Simulation summary

Calculations on a Na interstitial defect in diamond (C) with HSE06 yield a nearest-neighbour Na–C distance, charge state +1 of 1.72 Å and a nearest-neighbour Na–C distance, charge state 0 of 1.72 Å.